DFT results

PBEsol on HSE06 geometries gives a Cl-on-O substitution paired with a C-on-O substitution (Cl_O–C_O) in monoclinic ZrO2 (charge -2, spin 1/2, on the O site with 4 Zr at a mean 2.21 Å and the O site with 3 Zr at a mean 2.09 Å, about C1 symmetry, nucleus: Cl with 3 Zr at 2.41 to 2.64 Å, 2 O at 2.63 to 2.69 Å and 1 C at 2.72 Å, part of the defect, 2.41 Å from the atom with the most spin) (remark: the isotropic part lacks core polarization; in a test radical the isotropic part was over 25% off the all-electron value) an a_iso(³⁵Cl) of -2.17 MHz and a b(³⁵Cl) (with A∥ = a + 2b) of -0.36 MHz. r2SCAN on HSE06 geometries gives a F interstitial defect paired with a Cl-on-C substitution (F_i–Cl_C) in 4H-SiC (4H polytype, charge +1, spin 1/2, on the hexagonal site of C, about C1 symmetry, nucleus: Cl with 4 Si at 2.06 to 2.55 Å and 1 F at 2.18 Å, part of the defect, 2.55 Å from the atom with the most spin) (remark: the isotropic part lacks core polarization; in a test radical the isotropic part was over 25% off the all-electron value) an a_iso(³⁵Cl) of 67.1 MHz and a b(³⁵Cl) (with A∥ = a + 2b) of 2.45 MHz.